At the DFT (PBE) level, Nb8AsP7 (space group C2, no. 5) (+1.5% [100] uniaxial strain, lateral dimensions fixed) shows an energy relative to the unstrained structure of 4.426 meV atom⁻¹ and a uniaxial stress (tension positive) of 5.897 GPa.
At the DFT-LDA level, Ag2Cu3Se4 (space group P-43m, no. 215) (under biaxial strain of +1.6% in the (001) plane) shows an energy relative to the unstrained structure of 1.282 meV atom⁻¹ and a mean biaxial stress (tension positive) of 0.618 GPa.
According to r2SCAN meta-GGA, Rb2CsScF6 (space group I4/m, no. 87) (under biaxial strain of +2.4% in the (110) plane) has an energy relative to the unstrained structure of 3.839 meV atom⁻¹ and a mean biaxial stress (tension positive) of 1.412 GPa.
At the PET-MAD-S 1.6 (machine-learned potential) level, a sheet of HfTe5 (+3% biaxial strain in its plane) shows an energy relative to the unstrained structure of 15.01 meV atom⁻¹ and an average in-plane stress σ_2D (+ tensile, − compressive) of 1.644 N/m.
At the DFT (PBEsol) level, TaNbP2 (space group Pmm2) (-3% biaxial strain in the (001) plane, other dimensions held) shows an energy relative to the unstrained structure of 50.95 meV atom⁻¹ and a mean biaxial stress (tension positive) of -18.49 GPa.
At the PET-OMAD-S (machine-learned potential) level, RuNiGaAl (space group P4mm) (-2% biaxial strain in the (001) plane) shows an energy relative to the unstrained structure of 10.04 meV atom⁻¹ and a mean biaxial stress (tension positive) of -6.421 GPa.
According to DFT (PBE), Mg3SbBi (space group P3m1, no. 156) (under biaxial strain of -1.6% in the (0001) plane) has an energy relative to the unstrained structure of 3.665 meV atom⁻¹ and a mean biaxial stress (tension positive) of -1.499 GPa.
According to DFT (PBE), RuCo4Cu (space group C2/m, no. 12) (+2.4% [100] uniaxial strain, lateral dimensions fixed) (remark: doubtful) has an energy relative to the unstrained structure of 7.084 meV atom⁻¹.